First-principles data

When GeSiTiZr (Pm) ((1+1) SL) is calculated with r2SCAN, the density of states within about 0.4 eV of the Fermi level is 0.346 states/eV per atom.
We ran PET-OMat-S (machine-learned potential) on a nanosheet of MoTe2 (remark: doubtful: it includes the strain energy of another functional's geometry) and found that its energy of formation is -0.28 eV per atom.
When AlGaPAs (R3m) is calculated with PBE, the mean electron mass is 0.11 electron masses.
When CGd (Fm-3m) is calculated with HSE06, the net moment is 3.54 μB per atom.
We ran MACE-MPA-0+D3(BJ) (machine-learned potential) on Mg3AsP (Cmme) (1 + 1 superlattice) and found that its energy of formation is -0.46 eV per atom.
We ran rev-vdW-DF2 on a nanosheet of CGe and found that its energy of formation is 0.94 eV per atom.
When As2MoP2W (Cm) is calculated with MACE-MPA-0 (machine-learned potential), the volume is 15.9 Å³ per atom.
When WMoS4 (P-6m2) is calculated with GFN1-xTB (tight binding) (remark: doubtful: it relaxed to a cell whose proportions differ from the given one's by over 8%), the volume is 17.3 Å³ per atom.
We ran PET-MAD-S 1.6+D3(BJ) (machine-learned potential) on ordered Mg0.5Zn0.5Te (P-4m2) and found that its energy of formation is -0.80 eV per atom.
When Re4S2Se5Te (P3m1) is calculated with PBE+D3(BJ), the energy of formation is -0.14 eV per atom.
We ran PBEsol on Cd4SSe2Te (P3m1) ((1+1) SL) and found that its energy of formation is -0.50 eV per atom.
When Ge2SSe2Sn2Te (Pm) ((1+1) SL) is calculated with rVV10 (remark: doubtful), the mean electron mass is 0.27 electron masses.
We ran MACE-MPA-0 (machine-learned potential) on Mg2O6SiSn (R3) and found that its bulk modulus is 191 GPa.
We ran MACE-MPA-0 (machine-learned potential) on RbS2Se2TlYb2 (R3m) ((1+1) SL) and found that its energy of formation is -1.22 eV per atom.
When a sheet of InGaSeTe (two layers, parallel, Se over Te) is calculated with HSE06@PBE (remark: doubtful), the ionization potential is 5.27 eV.
We ran r2SCAN on Al2CNTi4 (P-3m1) ((1+1) SL) and found that its density of states within about 0.4 eV of the Fermi level is 0.406 states/eV per atom.
We ran PBE on Ge4LaSr (P6/mmm) ((1+1) SL) (remark: doubtful: it includes the strain energy of another functional's geometry) and found that its energy of formation is -0.52 eV per atom.
When a nanosheet of BiSbSe3 is calculated with HSE06 (remark: doubtful), the electron affinity is 4.81 eV.
We ran MACE-MPA-0 (machine-learned potential) on LuO3Y (P3m1) ((1+1) SL) and found that its energy of formation is -3.70 eV per atom.
We ran LDA on AlGeY (Cmcm) and found that its energy of formation is -0.74 eV per atom.
We ran r2SCAN on AgAuNbSc2Ta (Cm) ((2+2) SL) and found that its computed band gap is 0.00 eV.
We ran LDA on Ge3PbSi2 (Imm2) and found that its energy of formation is 0.11 eV per atom.
When a nanosheet of BiSbSeTe2 (parallel bilayer, Te-on-Sb stacking) is calculated with HSE03, the computed smallest direct gap is 0.838 eV.
When a sheet of WSSe (two layers, parallel, S over a hollow) is calculated with PBE+D3(BJ), the lattice constant a is 3.218 Å, the mean distance to the nearest neighbour is 2.454 Å, the height between the outermost atoms is 9.524 Å and the spacing of the two layers' centres is 6.261 Å.
When Cd2MnNiS4 (P3m1) ((2+2) SL) is calculated with SevenNet-0 (machine-learned potential), the volume is 22.1 Å³ per atom.
When CsRbSe (P4/mmm) (4 + 4 superlattice) is calculated with PET-OMat-S (machine-learned potential), the volume is 48.0 Å³ per atom.
We ran PBEsol on wurtzite AlAs (P63mc) and found that its elastic constant C44 is 30.76 GPa.
When Co2NiPtGe2Si2 (Pmm2) (1 + 1 superlattice) is calculated with PW91, the largest spin moment on one atom is 0.477 μB.
We ran LDA on a nanosheet of Sc2SeTe2 (parallel bilayer, Te-on-Sc stacking) (remark: doubtful) and found that its ionization potential is 5.61 eV.
When In2GaP2As (Imm2) is calculated with MS2, the hole mass (harmonic mean over directions) is 0.169 m_e.
When CrS4V (P222_1) ((2+2) SL) is calculated with PBE, the net moment is 0.50 μB per atom.
When AgAu (P3m1) ((2+2) SL) is calculated with PBEsol, the density is 15.06 g/cm³, the mean distance to the nearest neighbour is 2.858 Å, the lattice constant a is 2.863 Å, the lattice constant c is 9.466 Å, the mean distance from Ag to its 12 nearest neighbours is 2.865 Å and the mean distance from Au to its 12 nearest neighbours is 2.885 Å.